Simulation summary

compound  space group  system  functional  result
W4Mo  Fmmm  under uniaxial strain of +2.4% in the [010] direction, other dimensions fixed  EAM (force field)  energy relative to the unstrained cell 13.76 meV/atom; uniaxial stress, positive in tension 11.33 GPa
K2MnCl5Br  I4mm  -  SCAN+rVV10  largest spin moment on one atom 2.969 μB